Calculated properties

When Cl atom transfer from adsorbed Al(CH3)2Cl to the Al-terminated θ-CuAl2(001) surface, leaving Al(CH3)2* is calculated with rev-vdW-DF2 (remark: this method puts whole depositions too far uphill), the reaction energy (each species adsorbed separately) is 0.34 eV.
When a Ga atom (neighbours O at 1.87, 1.90 and 1.91 Å; nearest metal Zn at 2.81 Å; 1.32 Å from the defect) with the most spin in its sphere at an O vacancy (charge +1; the missing O was bonded to 2 In and 1 Ga; nearest metals Ga at 1.3 Å, In at 2.3 Å, In at 3.0 Å, Zn at 3.1 Å and Zn at 3.6 Å) in amorphous InGaZnO4 quenched at 270 K/ps is calculated with LAK on r²SCAN geometries (remark: a learned potential made the glass; it may ionize in a larger cell; this form is never the stable one in HSE06), the net s spin on the atom (in its PAW sphere) is 0.156 electrons, the net p spin on the atom (in its PAW sphere) is 0.111 electrons and the net d spin on the atom (in its PAW sphere) is -0.006 electrons.
When thiophene adsorbed on hydroxylated α-Al2O3(0001), with 15.3 bridging OH per nm² (molecularly adsorbed at 0.73 per nm²) is calculated with RPBE-D3//r²SCAN+rVV10 (remark: not checked against measurements), the adsorption energy (negative if bound) is -0.52 eV.
We ran ωB97M-V//ωB97X-D3(BJ) on H atom loss from gaseous BHCl2 to form BCl2 (remark: not checked against measurements) and found that its bond dissociation energy at 0 K is 4.51 eV.
When the F-loss channel forming GaHF⁻ in DEA to gaseous GaHF2 is calculated with B2GP-PLYP-D3(BJ)//ωB97X-D3(BJ) (remark: not checked against measurements), the thermochemical threshold energy at 0 K is 3.82 eV.
When Ge(100)-(2×1) with one H on each dimer atom and adsorbed BCl3 (molecularly adsorbed at 0.78 per nm²) is calculated with r²SCAN+rVV10, the deformation energy of the surface is 0.15 eV, the deformation energy of the adsorbate is 0.58 eV, the interaction energy of the deformed adsorbate and surface is -1.02 eV, the nonlocal dispersion term of the adsorption energy is -0.31 eV, the zero-point energy change on adsorption is 0.01 eV and the highest harmonic wavenumber of the adsorbate is 820 cm-1.
When the aqueous cleavage of the Ge-Si bond of Ge(GeH3)(SiH3)(OH)-SiH3 (a cluster model of SiGe) by OH⁻ (3 further explicit waters, etchant at 1 mol/L, associative path) is calculated with r²SCAN-D4/SMD//B3LYP-D4 (remark: this method missed its lab check; the change with temperature is unreliable; ωB97M-V's barriers for Ge and SiGe are far above those from measured etch rates), the log10 of the Eyring rate per bond in s⁻¹ (80 °C, 1 mol/L of etchant) is -0.8.
We ran rev-vdW-DF2 on a single substitutional Al impurity in the surface plane of Pt(111) and found that its height of Al above the clean surface's top atoms is -0.11 Å, its displacement of Al from the lattice site is 0.11 Å, its distance from Al to the nearest Pt is 2.68 Å, its Bader charge of Al is 1.85 e and its largest displacement of a host atom is 0.04 Å.
We ran r2SCAN meta-GGA on La-doped wurtzite Al0.67Sc0.33N with La on 8.33% of cation sites ((0001) film, -1% biaxial strain, one Al28Sc16La4N48 SQS) (remark: not checked against measurements) and found that its lattice constant a is 3.300 Å and its lattice constant c is 5.170 Å.
We ran HSE06 hybrid DFT on Cr_i in zinc-blende AlP (remark: a lower state may be missing; a further charge may be stable; this method missed its lab check) and found that its lowest stable charge is 0.00 e.
We ran harmonic transition-state theory on r²SCAN+rVV10//rev-vdW-DF2 on the reaction Ru(EtCp)2* + O* → Ru(cyclo[C(CHCH3)CHCHCHCH])(EtCp)* + OH* on Ru(0001) (remark: the same calculation in rev-vdW-DF2 missed its lab check on barriers; no saddle, and the path may rise further) and found that its log10 of the forward rate constant in s⁻¹ (200 °C, per site at unit coverages) is -2.4, its log10 of the forward rate constant in s⁻¹ (300 °C, per site at unit coverages) is 0.3, its log10 of the forward rate constant in s⁻¹ (400 °C, per site at unit coverages) is 2.2 and its log10 of the backward rate constant in s⁻¹ (300 °C, per site at unit coverages) is -12.4.
We ran HSE06 hybrid DFT on Y_La in A-La2O3 (total magnetic moment 0 μB for q = 0 and 1 μB for q = -1) (remark: from an extrapolated curve; such values missed their lab check) and found that its relaxation energy (charge -1, from the geometry of charge 0) is 0.83 eV and its Huang Rhys factor (charge -1, from the geometry of charge 0) is 30.
When Hf_i in diamond cubic Si (at the lowest point of the migration energy curve) is calculated with HSE06 hybrid DFT (remark: the same calculation in r2SCAN missed its lab check), the lowest principal value of the elastic dipole (positive if it expands the crystal) (charge 0) is 6.7 eV, the middle principal value of the elastic dipole (positive if it expands the crystal) (charge 0) is 7.0 eV and the highest principal value of the elastic dipole (positive if it expands the crystal) (charge 0) is 7.0 eV.
We ran r2SCAN meta-GGA on a nearest-neighbor N_P–V_P pair in zinc-blende InP [F-43m] (charge +3, Cs symmetry, local vibrational mode: the highest of 3, mainly a stretch of In-N) and found that its harmonic wavenumber is 502 cm-1, its harmonic wavenumber (64-site cell, one k-point) is 508 cm-1 and its harmonic wavenumber (¹⁵N in place of ¹⁴N at the defect's N) is 486 cm-1.
When the reaction HBr(g) → HBr(surface, split or whole) on pristine monoclinic HfO2(-111) slab after adding 3.1 HBr per nm² as adsorbate (1.31 nm² slab cell) is calculated with rev-vdW-DF2//r²SCAN+rVV10 (remark: not checked against measurements; a rebuilt layer, which a real surface needn't reach), the mean reaction energy (from zero up to this coverage) is -1.80 eV and the mean reaction energy (from 1.5 per nm² up to this coverage) is -1.63 eV.
We ran transition-state theory on CCSD(T)//PBE0-D3(BJ) on the gas-phase reaction SiH3(NiPr2) + NH3 → SiH3(NH2) + HNiPr2 (remark: not checked against measurements; the barrier from the reactants' complex may be much higher) and found that its log10 of the rate per molecule in s⁻¹ under 100 Pa of the co-reactant (200 °C) is -12.1, its log10 of the rate per molecule in s⁻¹ under 100 Pa of the co-reactant (300 °C) is -9.7 and its log10 of the rate per molecule in s⁻¹ under 100 Pa of the co-reactant (400 °C) is -8.0.
We ran B2GP-PLYP-D3(BJ)//ωB97X-D3(BJ) on the ionizing electron–Mg(CF3)Cl collision in the gas phase that yields the MgCl cation, a neutral CF3 fragment and 2 free electrons (remark: not checked against measurements) and found that its thermochemical threshold energy at 0 K is 10.45 eV.
We ran LAK on r²SCAN geometries on an O atom (bonded to 2 In and 1 Zn; 3.28 Å from the defect) at interstitial H (charge -1; as a hydroxyl; nearest metals Zn at 2.4 Å, Zn at 2.6 Å, Zn at 2.7 Å, Zn at 2.7 Å and Zn at 2.9 Å) in In-Zn-O in the amorphous phase (In:Zn at. ratio 1:1) (remark: such values missed their lab check; a learned potential made the glass; it may ionize in a larger cell; metals trap two of the electrons, and in HSE06 such forms are almost never as stable as charge +1; includes a lasting rearrangement of the glass) and found that its quadrupole coupling C_Q of ¹⁷O is 3.73 MHz.
We ran PBE0-D3(BJ)//ωB97X-D3(BJ) on the reactant complex of the gas-phase oxidative addition RhCp(CO) + SiH2Cl2 → RhH(SiHCl2)Cp(CO) (singlet) (remark: not checked against measurements) and found that its enthalpy at 298 K relative to the separated reactants is -91.4 kJ/mol.
When an isolated Ba⁰–Au⁰ atom pair (Au → Ba (at rest), vs. E_lab, classical scattering on the repulsive part of V(r), lowest state found) is calculated with scalar-relativistic r²SCAN (remark: not checked against measurements), the nuclear stopping cross section (at 243 eV) is 684 eV Å², the nuclear stopping cross section (at 730 eV) is 1370 eV Å², the nuclear stopping cross section (at 2434 eV) is 2710 eV Å² and the nuclear stopping cross section (at 7303 eV) is 4570 eV Å².
We ran HSE06 + Boltzmann transport with a constant relaxation time on Nb5Se4 [I4/m] (after r2SCAN structural relaxation) (remark: the same calculation in r2SCAN missed its lab check on Hall coefficients for a constant mean free path) and found that its ordinary weak-field Hall coefficient at 295 K (negative if electron-like) (field along a) is -0.549 ×10⁻¹⁰ m³/C, its ordinary weak-field Hall coefficient at 295 K (negative if electron-like) (field along c) is -5.61 ×10⁻¹⁰ m³/C and its ordinary weak-field Hall coefficient at 295 K (negative if electron-like) (averaged over directions) is -2.23 ×10⁻¹⁰ m³/C.
We ran RPBE//rev-vdW-DF2 on CH3C(O)2CHC(CH3)O* dissociation to acac* and O* on Ni(111) (acac: acetylacetonate) and found that its activation barrier from the adsorbed reactant is 0.10 eV.
When SiCl4 adsorption on clean P4_2/mnm GeO2(110) (coverage 0.93 per nm², reacted: split into SiCl3 (on O) and Cl (on Ge), 1 Si-Cl bond opened) is calculated with HSE06-D3//r²SCAN+rVV10 (remark: not checked against measurements; depends on the slab's thickness; other products may be lower), the reactive adsorption energy from the gas (negative if exothermic) is -2.08 eV.
We ran PBE0-D3(BJ) on r²SCAN+rVV10 geometries on one Ne atom in amorphous SiO2 (at one cell's lowest site, centred 3.02 Å from the nearest atom of the undisturbed glass, closest contact Ne to O 3.04 Å) (remark: not checked against measurements; a learned potential made the glass) and found that its solution energy (from the free gas, negative if bound) is -0.09 eV.